When Fe2(HPO3)F2 (space group Pnma, orthorhombic) is calculated with r²SCAN+U, the electrons per atom (filled shells, O 2p) is 5.1, the band centre from the valence band top (filled shells, O 2p) is -4.76 eV, the electrons per atom (filled shells, F 2p) is 5.7 and the band centre from the valence band top (filled shells, F 2p) is -5.54 eV.